Calculated properties

C₈H₈Cl₂N₄Pd in P1̄ | r²SCAN+rVV10 | average Pd Bader charge: 0.75 e | average C Bader charge: 0.26 e | average N Bader charge: -0.69 e | average H Bader charge: 0.13 e | average Cl Bader charge: -0.56 e
Ag1 Cl6 Tc1 Tl1 in P3̄1c | r²SCAN+rVV10 shifted to the HSE06 gap | ordinary refractive index at 589 nm: 2.34 | refractive index n in the crystallographic c direction at λ = 589 nm: 2.24
Au1 Ba1 Ge1 Si2 Sr1 in Fmmm | DFT (r2SCAN) | number of 4p electrons per germanium atom in filled states: 3.5 | centre of gravity of the occupied Ge 4p states with respect to the Fermi energy: -2.82 eV | number of 3p electrons per silicon atom in filled states: 3.4 | centre of gravity of the occupied Si 3p states with respect to the Fermi energy: -2.85 eV
Rb2CaFeF6 in I4/mmm | r²SCAN+U | calculated bandgap energy: 3.43 eV
Hf5 Pd1 Ru4 in P4/mmm | DFT (r2SCAN) | wavelength of the dip in R(λ): 440 nm | R at the reflectance dip: 42 %
La3 Ni4 Y1 in Pmm2 | DFT (r2SCAN) | mean Bader basin volume V_Bader of La: 24.0 Å³ | mean Bader basin volume V_Bader of Y: 17.2 Å³ | mean Bader basin volume V_Bader of Ni: 21.7 Å³
Co4 Zn9 in I4̄3m | DFT (r2SCAN) | DOS(EF): 0.38 per eV per atom
Mg2Ag4Ga5 in Immm | DFT (r2SCAN) | mean Bader basin volume V_Bader of Mg: 7.7 Å³ | mean Bader basin volume V_Bader of Ag: 21.9 Å³ | mean Bader basin volume V_Bader of Ga: 19.1 Å³
WNi2Ru in P4/mmm | DFT (r2SCAN) | real part of the dielectric function at 633 nm: -5.5 | imaginary dielectric function ε2(633 nm): 45
Cl8 Rb6 V1 in Fm3̄m | hybrid DFT (HSE06) | largest unsigned sphere-projected magnetic moment among vanadium sites: 2.56 μB
F12 Ga3 Li1 Rb2 in R3̄m | r²SCAN shifted to the HSE06 gap | n∞: 1.42 | high-frequency dielectric constant: 2.00 | refractive index at 589 nm: 1.42 | Δn(λ → ∞): 0.011 | 589 nm birefringence: 0.011 | Abbe number: 100
ThAs8O18 in C2/c | r²SCAN shifted to the HSE06 gap | n∞: 1.80 | high-frequency dielectric constant: 3.25 | refractive index at 589 nm: 1.83 | Δn(λ → ∞): 0.034 | 589 nm birefringence: 0.038 | Abbe number: 38
B2 La1 Rh3 in P6/mmm | DFT (r2SCAN) | mean Bader basin volume V_Bader of La: 18.4 Å³ | mean Bader basin volume V_Bader of Rh: 15.7 Å³ | mean Bader basin volume V_Bader of B: 8.1 Å³
Al3 Au1 Ta2 in P6₃/mmc | DFT (r2SCAN) | Ta-5d N(EF) per eV per Ta atom: 0.44 | Au-5d N(EF) per eV per Au atom: 0.056 | Al-3p N(EF) per eV per Al atom: 0.069
Ca1 Mg5 Sr2 in I4/mmm | DFT (r2SCAN) | average Sr Bader charge: 1.13 e | average Ca Bader charge: 1.15 e | average Mg Bader charge: -0.68 e
Ca3Ni6PdB2 in R-3m | DFT (r2SCAN) | interband ε2 at 0.5 eV: 60 | interband ε2 at 0.75 eV: 65 | interband ε2 at 1 eV: 46 | interband ε2 at 1.25 eV: 33 | interband ε2 at 1.5 eV: 23 | interband ε2 at 2 eV: 15